Simulation summary

formula & symmetry & system & theory & remark & result \\
\hline
SnAu & Pnma & - & r2SCAN & - & field gradient Vzz (Au) 9.51 ×10²¹ V/m²; field gradient's asymmetry (Au) 0.37; quadrupole coupling size (Au) 126 MHz; highest NQR line (Au) 64.3 MHz \\
Rb2P3 & Fmmm & - & HSE06 with spin–orbit coupling & - & undoped Seebeck coefficient (a, 600 K) 236 μV/K; undoped Seebeck coefficient (a, 900 K) 166 μV/K; undoped Seebeck coefficient (b, 600 K) 503 μV/K; undoped Seebeck coefficient (b, 900 K) 396 μV/K; undoped Seebeck coefficient (c, 600 K) -730 μV/K; undoped Seebeck coefficient (c, 900 K) -457 μV/K \\
Pt2AuZn7 & P3m1 & 197Au Mössbauer spectrum & r2SCAN & - & quadrupole splitting (Au) 1.50 mm/s; field gradient Vzz (Au) 14.1 ×10²¹ V/m²; field gradient's asymmetry (Au) 0.00 \\
CoZr2Si & Amm2 & - & r2SCAN & - & Curie Weiss temperature -144 K \\
PtPd6Cr2 & Fmmm & - & r²SCAN with spin–orbit coupling & - & magnetic anisotropy constant 1.03 MJ/m³; magnetic anisotropy energy 0.43 meV per magnetic atom \\
In2AuSr & P2_1/m & 197Au Mössbauer parameters & r2SCAN & - & quadrupole splitting (Au) 1.49 mm/s; field gradient Vzz (Au) 13.5 ×10²¹ V/m²; field gradient's asymmetry (Au) 0.50 \\
Bi3AsSe3 & P2_1/m & - & r²SCAN with spin–orbit coupling & The undoped crystal's own electrons and holes change the coefficient by 10 μV/K or more up to 10¹⁹ per cm³ at 300 K, up to 10²⁰ at 600 K and up to 10²⁰ at 900 K, and the second set's often at heavier doping and lower temperature too. Those values, of which some even have their sign reversed, hang on the gap, and on giving electrons and holes the same relaxation time. r2SCAN usually makes a gap too narrow. HSE06 gives these bands a gap of 0.04 eV & undoped Seebeck coefficient with scattering by density of states (300 K) 27 μV/K \\
Pd2IrV & Amm2 & 193Ir Mössbauer parameters & r2SCAN & - & quadrupole splitting (Ir) 1.42 mm/s; field gradient Vzz (Ir) 9.03 ×10²¹ V/m²; field gradient's asymmetry (Ir) 0.35 \\